Calculated properties

- farringtonite Mg3(PO4)2 [P21/c], (110) surface: r²SCAN E_surf 0.76 J m-2
- Cl2Mn2S [P-3m1]: r²SCAN+rVV10 enthalpy of formation -1.43 eV per atom
- Sc2O2S [P63/mmc]: GW (G₀W₀@r²SCAN) computed E_gap 3.87 eV
- Li3Nb4O8Rb [P-3m1]: r²SCAN mass density 5.99 g/cm3, E_coh per atom 5.86 eV per atom
- HPd6Y2 [Fm-3m]: r²SCAN cell volume per atom 15.4 Å³ per atom
- Co2FeS2Sn2 [C2/m]: GGA-PBEsol enthalpy of formation -0.42 eV per atom
- Au supported on Cu-covered Pd(111) under an external strain of +1.5%: VASP (RPBE) d-band centre position Ed -3.73 eV, lowest energy of exchange with the subsurface layer 0.38 eV, oxygen reduction overvoltage 0.642 V, electrochemical dissolution potential 1.66 V
- Ba2ThC6 [Cmmm], (010) surface: r²SCAN+rVV10 E_surf 0.49 J m-2
- AgCdO7Sb2 [P-4m2]: r²SCAN mass density 7.04 g/cm3, energy relative to competing phases 9 meV/atom, E_coh per atom 3.92 eV per atom
- NaCl-type mercury polonide: GGA-PBEsol mass density 11.62 g/cm3, electronic DOS g(EF) 0.59 per eV per atom [experiment: density = 11.1 g/cm³ (halite type)]
- F3LiPb [Pm-3m]: r²SCAN bulk modulus B 92 GPa
- Cl6CoNaTl2 [Fm-3m]: r²SCAN+rVV10 magnetic moment per atom 0.00 μB per atom